a shorted capacitor of polar (Pca21) Hf0.5Zr0.5O2 (001) between Ta-ended TaN(111) electrodes, 8 cation planes thick, ordered alloy, rock-salt TaN strained to fit the film, abrupt single-domain model, polarization counted from cubic fluorite, with 1/2 O added for each outermost cation at its top interface, polarized toward the top interface, planes counted from the interface that the polarization points away from
functional: r²SCAN+rVV10
remark: not checked against measurements; an electrode reconstructed
polar cation–anion offset (out of plane, cation plane no. 2): 0.28 Å
polar cation–anion offset (out of plane, cation plane no. 3): 0.29 Å
polar cation–anion offset (out of plane, cation plane no. 4): 0.29 Å
polar cation–anion offset (out of plane, cation plane no. 5): 0.29 Å
polar cation–anion offset (out of plane, cation plane no. 6): 0.29 Å
polar cation–anion offset (out of plane, cation plane no. 7): 0.29 Å

a shorted capacitor of polar (Pca21) Hf0.5Zr0.5O2 (001) between W(110) electrodes, 8 cation planes thick, ordered alloy, bcc W strained to fit the film, abrupt single-domain model, polarization counted from cubic fluorite, with Zr in place of all the outermost cations at its top interface, polarized away from the top interface, planes counted from the interface that the polarization points away from
functional: r²SCAN+rVV10
remark: not checked against measurements
polar cation–anion offset (out of plane, cation plane no. 2): 0.29 Å
polar cation–anion offset (out of plane, cation plane no. 3): 0.30 Å
polar cation–anion offset (out of plane, cation plane no. 4): 0.31 Å
polar cation–anion offset (out of plane, cation plane no. 5): 0.31 Å
polar cation–anion offset (out of plane, cation plane no. 6): 0.32 Å
polar cation–anion offset (out of plane, cation plane no. 7): 0.32 Å